Simulation summary

- Ge3O4F4 (space group P2_1, No. 4): r²SCAN+rVV10 net magnetic moment μ 0.0 μ_B/atom
- LaAuO3 (space group Pbcm, No. 57): PBE net magnetic moment μ 0.0 μ_B/atom
- CdMn3O4 (space group R-3m, No. 166): r²SCAN+U net magnetic moment μ 0.0 μ_B/atom
- RbAu3S2 (space group P-3m1): r²SCAN+rVV10 net magnetic moment μ 0.0 μ_B/atom
- YBi3O6 (space group R-3, No. 148): r2SCAN net magnetic moment μ 0.0 μ_B/atom
- LaMoO3 (space group Pnma, No. 62): r²SCAN+U net magnetic moment μ 0.0 μ_B/atom
- LaPtAs (space group P6_3/mmc, No. 194): r2SCAN net magnetic moment μ 0.0 μ_B/atom
- Cs2SbF5 (space group Cmcm, No. 63): r²SCAN+rVV10 net magnetic moment μ 0.0 μ_B/atom
- double perovskite Sr2FeIrO6 (space group C2/m, No. 12): HSE06 net magnetic moment μ 0.0 μ_B/atom
- K2LaIrO6 (space group Fm-3m): r2SCAN net magnetic moment μ 0.0 μ_B/atom
- BaB2O2F4 (space group C2, No. 5): HSE06 net magnetic moment μ 0.0 μ_B/atom
- Rb2TlLuF6 (space group Pc, No. 7): HSE06 net magnetic moment μ 0.0 μ_B/atom
- Cs3Cr2Br2Cl7 (space group Cm, No. 8): r²SCAN+U (remark: the magnetic order is undecided) net magnetic moment μ 0.0 μ_B/atom
- HgCdAsI2 (space group P2_1/c, No. 14): r²SCAN+rVV10 net magnetic moment μ 0.0 μ_B/atom
- Rb2GeH6 (space group Fm-3m, No. 225): r2SCAN net magnetic moment μ 0.0 μ_B/atom
- TiNbC2 (space group I41/amd): r2SCAN net magnetic moment μ 0.0 μ_B/atom
- CsNaMgI4 (space group I-4): r2SCAN net magnetic moment μ 0.0 μ_B/atom
- MnFe2Co3 (space group P-62m, No. 189): r2SCAN net magnetic moment μ 1.0 μ_B/atom
- LaZrI6 (space group P2/m, No. 10): r²SCAN+rVV10 net magnetic moment μ 0.0 μ_B/atom
- TiTaTe (space group P4/nmm): r²SCAN+rVV10 net magnetic moment μ 0.0 μ_B/atom
- As2TeSe2 (space group Cm, No. 8): r2SCAN net magnetic moment μ 0.0 μ_B/atom
- monoclinic indium germanate: r2SCAN net magnetic moment μ 0.0 μ_B/atom
- KCu2F6 (space group Ima2, No. 46): r2SCAN net magnetic moment μ 0.0 μ_B/atom
- Ta4Ir3Pd (space group P4/mmm): r2SCAN net magnetic moment μ 0.0 μ_B/atom